RPBE//rev-vdW-DF2 predicts that the reaction [CH3][N]1[Si]2[N]([CH3])[C]12[CH3]* → cyclo[C(CH3)(NCH3)N(CH3)Si]* on Ir(111) (remark: only an estimate, as no saddle converged; further bonds break past the saddle) has a transition-state energy relative to the adsorbed reactant of 1.42 eV.

optB88-vdW//rev-vdW-DF2 gives the reaction CCC(CH2)CO* → CH2CCC* + CO* on Ru(10-15) (remark: the same calculation in rev-vdW-DF2 missed its lab check) a transition-state energy relative to the adsorbed reactant of 0.86 eV.

r²SCAN+rVV10//rev-vdW-DF2 predicts that the reaction NiCp(NO)* → Ni(cyclo[CCHCHCHCH])(NO)* + H* on Ni/Si-terminated NiSi(111) (remark: the same calculation in rev-vdW-DF2 missed its lab check) has a transition-state energy relative to the adsorbed reactant of 1.68 eV and a transition-state energy relative to the gas-phase reactant of -1.58 eV.

optB88-vdW//rev-vdW-DF2 predicts that the dissociation step *CH₃OH → *CH₃ + *OH on the (110) facet of RhAl terminated by both Al and Rh (remark: the same calculation in rev-vdW-DF2 missed its lab check) has a transition-state energy relative to the adsorbed reactant of 1.42 eV and a transition-state energy relative to the gas-phase reactant of 0.67 eV.

RPBE//rev-vdW-DF2 gives cleavage of hydrogen from surface-bound CNH₂, with CNH and H both staying adsorbed, on TaSi₂(10-12) terminated by silicon (remark: the surface itself rearranges) a transition-state energy relative to the adsorbed reactant of 1.02 eV.

rev-vdW-DF2 predicts that SiH₄* → SiH₃* + H* on Mo(110) precovered with 4.5 N(CH₃)₂/nm² (surface cell area 1.12 nm²) (remark: this method missed its lab check on clean surfaces' barriers; the layer rearranges into a higher form than its reference, and a lower one may exist; an adsorbed state may be short-lived; it may split as it lands) has a transition-state energy relative to the adsorbed reactant of 0.13 eV.

optB88-vdW//rev-vdW-DF2 gives the reaction CH2CHO* → CH2CO* + H* on Cu(111) (remark: the same calculation in rev-vdW-DF2 missed its lab check) a transition-state energy relative to the adsorbed reactant of 1.12 eV.

r²SCAN+rVV10//rev-vdW-DF2 predicts that the dissociation of adsorbed SiHCl into adsorbed SiH and adsorbed Cl on the Ru/Si-terminated (110) surface of CsCl-type RuSi (remark: the same calculation in rev-vdW-DF2 missed its lab check; the saddle has no imaginary mode on a rigid slab) has a transition-state energy relative to the adsorbed reactant of 0.57 eV.